With MACE-MPA-0 (machine-learned potential), we obtain for the neutral V_I defect (site 2 of 2) in Sr4GeSeI2 [P2/m] (32-atom cell, from the pure elements) a formation energy of 3.5 eV.
With HSE06 hybrid DFT, we obtain for Gd6AsO8 [Cm] (close pair) a computed largest spacing between adjacent energy levels near the Fermi level of 2.669 eV, a computed ε(lowest unoccupied) − ε(highest occupied) of 2.669 eV, a cell spin magnetic moment of 84 μB and a maximum spin magnetic moment on a single atom of 6.946 μB.
With HSE06 hybrid DFT, we obtain for a (11-20) slab of CdSr2O3 [P-3m1] (10.6 Å film) a surface energy γ of 1.1 J m-2.
With BEEF-vdW, we obtain for the Bi_Hf defect in tetragonal perovskite HfSrO3 (1 in 8) (remark: doubtful) a cell spin magnetic moment of 0.111 μB and a maximum spin magnetic moment on a single atom of 0.024 μB.
Calculations on ordered In0.5Al0.5Se [I4/mcm] with MACE-MPA-0 (machine-learned potential) yield an incompressibility of 24 GPa.
With r2SCAN meta-GGA, we obtain for the As_Nb defect in A15 Nb3Te (8.33% As) an average distance from the impurity site to the 14 nearest atoms of 3.188 Å and an atomic volume change ΔΩ/Ω0 of 2.300 %.
Calculations on the Ti_In defect in thortveitite-type In2Si2O7 (1 in 8) with HSE06 hybrid DFT yield a computed largest spacing between adjacent energy levels near the Fermi level of 2.784 eV, a computed ε(lowest unoccupied) − ε(highest occupied) of 2.158 eV, a cell spin magnetic moment of 1 μB and a maximum spin magnetic moment on a single atom of 0.789 μB.
With MACE-MPA-0 (machine-learned potential), we obtain for the Si_Ge defect in Al6FeGe2 [P31m] (1 in 12) a substitution energy of 0.0 eV.
With HSE06 hybrid DFT, we obtain for PtCuF6 [P-1] a computed ε(lowest unoccupied) − ε(highest occupied) of 3.493 eV and a maximum spin magnetic moment on a single atom of 0.857 μB.
Calculations on a (010) slab of Al3CuRu2 [Cmmm] (18.7 Å film) with vdW-DF-cx (remark: doubtful: it includes the strain energy of another functional's geometry) yield a surface energy γ of 2.4 J m-2.
Calculations on the neutral S_i defect in GaCu2AuS4 [I-42m] (32-atom cell) with GGA-PBEsol yield a DOS near EF (about ±0.4 eV) of 0.507 states/eV per atom.
With HSE06 hybrid DFT, we obtain for a neutral P vacancy (site 5 of 5) in In6P5As [Pm] (24-atom cell, from the pure elements) (remark: doubtful: it includes the strain energy of another functional's geometry) a formation energy of 2.8 eV.
Calculations on a (001) slab of TiCaF6 [Fm-3m] (12.3 Å film) with r2SCAN meta-GGA yield a VBM depth below vacuum of 9.7 eV.
Calculations on the Ru_V defect in A15 V3Si [Pm-3n] (1 in 24) with r2SCAN+rVV10 yield a substitution energy of -1.1 eV.
With BLYP, we obtain for a (10-10) slab of MnCr2 [P-3m1] (10.2 Å film) (remark: doubtful: it includes the strain energy of another functional's geometry) a surface energy γ of 2.3 J m-2.
With GGA-PBEsol, we obtain for the neutral V_Ba defect (18-fold site) in Ga5Ba3 [P63/mmc] (32-atom cell, Ga-rich) a formation energy of 0.2 eV.
Calculations on the neutral H_i defect in Hf3Ti2C3N2 [R3m] (40-atom cell, from the pure elements) with SevenNet-0 (machine-learned potential) yield a formation energy of 1.5 eV.
With GGA-PBEsol, we obtain for a (100) slab of PdLaMg2 [Cmcm] (10.7 Å film) a surface energy γ of 1.0 J m-2.
With PET-OMat-S (machine-learned potential), we obtain for Sn2Ir2Mg [P-3m1] an incompressibility of 118 GPa.
With MS1, we obtain for the neutral V_Ge defect in cristobalite-type GeO2 [P41212] (24-atom cell, O-rich) (remark: doubtful: it includes the strain energy of another functional's geometry) a formation energy of 6.4 eV.
Calculations on the Sn_Al defect in AlGaNP [P-4m2] (1 in 8) with PET-OMAD-S (machine-learned potential) yield a substitution energy of 1.9 eV.
Calculations on Ga3Pd2 [C2/m] with GGA-PBEsol yield a DOS near EF (about ±0.4 eV) of 0.270 states/eV per atom.
Calculations on Pt5Co [P4/mmm] with SOGGA yield a DOS near EF (about ±0.2 eV) of 1.389 states/eV per atom, a spin polarization near EF of -8.15 % and a maximum spin magnetic moment on a single atom of 1.952 μB.
Calculations on the neutral V_Ba defect in Au3Pt2Ba [P6/mmm] (36-atom cell, from the pure elements) with AM05 (remark: doubtful: it includes the strain energy of another functional's geometry) yield a formation energy of 5.9 eV.
With HSE06+BSE, we obtain for ordered Hf0.75Zr0.25O2 [P-42m] a n(589 nm) with excitonic effects of 2.305.
With HSE06 hybrid DFT, we obtain for a (110) slab of CsCl-type PtSc (11.5 Å film) (remark: doubtful: it includes the strain energy of another functional's geometry) a surface energy γ of 1.3 J m-2.
With r2SCAN meta-GGA, we obtain for the N_C defect in AlTa2HfC2 [P63/mmc] (1 in 16) (remark: doubtful: two programs disagree under PBEsol) a substitution energy of -1.2 eV.
With HSE06+D3(BJ), we obtain for the Bi_S defect in ordered Sn0.6Ge0.4S0.4Se1.6 [P-3m1] (1 in 6) (remark: doubtful: it relaxed to a cell whose proportions differ from the given one's by over 8%) a DOS near EF (about ±0.4 eV) of 0.140 states/eV per atom.
With r2SCAN meta-GGA, we obtain for a neutral Sn interstitial in Rb4Zn2PbSn [Amm2] (32-atom cell) (remark: doubtful: this method may have relaxed the cell to another structure than the given one) a computed ε(lowest unoccupied) − ε(highest occupied) of 0.134 eV.
Calculations on a (100) slab of NiSb2O6 [P42/mnm] (9.3 Å film) with HSE06 hybrid DFT yield an electron affinity of 6.1 eV.
With r2SCAN meta-GGA, we obtain for a (110) slab of MoTa3 [Fm-3m] (6.9 Å film) a surface energy γ of 2.7 J m-2.
With r2SCAN meta-GGA, we obtain for a (010) slab of M-type TaGdO4 (5.5 Å film) a surface energy γ of 1.4 J m-2.